{"compound": "AlInGa6Te6S2", "space_group": "Cm", "method": "DFT-LDA", "remark": "doubtful: it includes the strain energy of another functional's geometry", "excess enthalpy over a mechanical mixture of P3m1 InGa3Te3S and P3m1 AlGa3Te3S [meV atom⁻¹]": -6.599}